Within r²SCAN, Co9Pd5 in P3m1 (remark: doubtful: it includes the strain energy of another functional's geometry) is found to have an enthalpy of formation of 0.06 eV/atom.